{"compound": "TiI4 adsorbed on the Cl-precovered Si-terminated C54-TiSi2(111) surface (10.3 Cl/nm²)", "system": "supercell area of 1.36 nm²", "method": "rev-vdW-DF2", "remark": "the surface itself rearranges; the layer rearranges into a lower form than its reference; it may split as it lands; the layer has a lower arrangement that the search missed; may include a further rebuilding of the surface", "largest Ti-I bond length inside the adsorbate [Å]": 2.56}
{"compound": "Ti(C2H4)I3 adsorbed on an aluminum-terminated γ-TiAl(110) slab", "method": "rev-vdW-DF2", "remark": "some starts fell apart, so it may be short-lived", "largest Ti-I bond length inside the adsorbate [Å]": 2.95}